Ag₂Au₂SnSb in P4mm by rMS-RPBEl (remark: doubtful: it includes the strain energy of another functional's geometry) -> Ag₄SnSb–Au₄SnSb mixing energy (P4mm endmembers as reference) -58.55 meV per atom